At the PBEsol level, Zn substituting for In in Zr₂InC MAX phase (1 out of 8) shows a cell length a of 3.325 Å, a lattice parameter c of 14.87 Å, a mean dopant–neighbour distance over the 12 closest atoms of 3.215 Å and a ΔV/V (per-atom volumes) of -0.726 %.
At the PBE level, Se substituting for As in tetragonal B₂AsSb in P4̄m2 (1 out of 8) shows a cell length a of 3.581 Å, a lattice parameter c of 5.056 Å, a mean dopant–neighbour distance over the 4 closest atoms of 2.198 Å and a ΔV/V (per-atom volumes) of 0.429 %.
At the PBEsol level, Li substituting for Zn in tetragonal ordered Mg₀.₅Zn₀.₅O in P4/mmm (-1.5% (001) epitaxial strain, dopant fraction 1/8) shows a cell length a of 2.959 Å, a lattice parameter c of 4.256 Å, a mean dopant–neighbour distance over the 6 closest atoms of 2.132 Å and a ΔV/V (per-atom volumes) of -0.922 %.
According to PBEsol, trigonal manganese selenide in P3̄m1 has a cell length a of 3.681 Å and a lattice parameter c of 6.046 Å.